Within DFT-PBE, Mg₂BeTeF₄ [I4̄2d] is found to have a formation enthalpy of -2.69 eV per atom.
Within r2SCAN+rVV10, CuCrS₂ [R3m] is found to have a noncollinear stabilization energy relative to the most stable collinear configuration of 0.0 meV per magnetic atom, a noncollinear stabilization energy with the crystal structure held fixed of 0.0 meV per magnetic atom, an energy gain of noncoplanar order over the lowest coplanar or collinear state of 0.0 meV per magnetic atom, an energy lowering from the trial's own spin structure to the most stable one found, whether collinear or non-collinear of 0.0 meV per magnetic atom, a net magnetic moment per magnetic atom with unconstrained spin directions of 0.00 μ_B and a magnetization allowing for noncollinear spins of 0.00 T.
V2Be2SiB [Cmcm] was studied in DFT-r2SCAN, where its density equals 4.60 g cm⁻³, its energy relative to the most stable decomposition products equals 185 meV/atom, its crystal binding energy relative to isolated atoms equals 4.99 eV per atom and its total DOS at the Fermi energy equals 0.34 per eV per atom.
Within an optimally tuned hybrid (PBE-based), α-CsCl is found to have a tuned amount of Fock exchange in the short range of 46.4 % and a Wannier spread Ω of the orbital used for tuning of 1.88 Å².
Within r2SCAN+rVV10, Ra₂SeBr₂ [Pnma] is found to have a computed direct band gap of 2.67 eV.
Tl₃CrO₄ [Imm2] was studied in r2SCAN+U, where its density equals 7.84 g cm⁻³, its energy relative to the most stable decomposition products equals 20 meV/atom and its total DOS at the Fermi energy equals 0.10 per eV per atom.
Experiment gives Gd2Co17 (R-3m) a saturation moment per atom of 0.721 μB (Th2Zn17 type, 4.2 K). Within DFT-r2SCAN, Th2Zn17-type Gd₂Co₁₇ is found to have a magnetization M of 0.75 μB/atom.
BaInSi [P3m1] was studied in DFT-PBE, where its formation enthalpy equals -0.36 eV per atom.